{"formula": "KAg2F3", "sg": "Cmc21", "xc": "r²SCAN", "mh* along c [m₀]": 2.5, "m*h,b [m₀]": 3.8, "hole effective mass along the a axis [m₀]": 17}
{"formula": "Ac2MgMnO6", "sg": "Fm-3m", "xc": "HSE06", "calculated Eg [eV]": 3.88}
{"formula": "triclinic C7H11O15S2Sc3", "sg": "P-1", "xc": "HSE06", "calculated Eg [eV]": 4.71}
{"formula": "rhombohedral Tl3Bi3NpS8", "sg": "R-3m", "xc": "r2SCAN+rVV10 shifted to the HSE06 gap", "real part of the refractive index at 589 nm with the electric field perpendicular to c": 3.72, "refractive index along the c axis at 589 nm": 3.69}
{"formula": "tetragonal RhSb2O6", "sg": "P4_2/mnm", "xc": "r²SCAN", "reflectance trough wavelength [nm]": 610, "reflectivity at the dip [%]": 16}
{"formula": "tetragonal C12H10CdN2O4", "sg": "I4_122", "xc": "r2SCAN+rVV10", "electron eff. mass (ab plane) [m₀]": 1.8, "effective electron mass in the c direction [m₀]": 4.4}
{"formula": "orthorhombic SrNb2O6", "sg": "Pbam", "xc": "r2SCAN shifted to the HSE06 gap", "direct absorption edge (α = 1 μm⁻¹) [eV]": 4.80, "calculated energy difference ΔE (absorption onset minus band gap) [eV]": 0.68, "direct absorption edge (α = 10 μm⁻¹) [eV]": 5.06, "direct contribution to the absorption coefficient at 589 nm [per μm]": 0.00, "ideal solar cell efficiency η (thickness L = 0.5 μm, direct absorption) [%]": 0.0}
{"formula": "trigonal TiNb3V8", "sg": "P3m1", "xc": "r²SCAN", "⟨V_Bader⟩(Ti) [Å³]": 11.3, "⟨V_Bader⟩(Nb) [Å³]": 17.6, "⟨V_Bader⟩(V) [Å³]": 14.4}
{"formula": "cubic Nb3Cu3C", "sg": "Fd-3m", "xc": "r²SCAN", "DOS at the Fermi level [per eV per atom]": 0.50}
{"formula": "tetragonal RuS", "sg": "P4/nmm", "xc": "r2SCAN+rVV10", "modulus of rigidity [GPa]": 33.7, "E [GPa]": 86.5, "lateral contraction ratio ν": 0.28, "calculated density [g/cm3]": 6.17, "bulk modulus [GPa]": 36.1, "universal anisotropy index (5G_V/GR + KV/KR − 6)": 11}
{"formula": "orthorhombic Mg3ZrRh3", "sg": "Cmmm", "xc": "r²SCAN", "mean atomic volume [Å³/atom]": 17.6}
{"formula": "tetragonal Pd2CuAl", "sg": "P4/mmm", "xc": "r²SCAN", "DOS at the Fermi level [per eV per atom]": 0.29}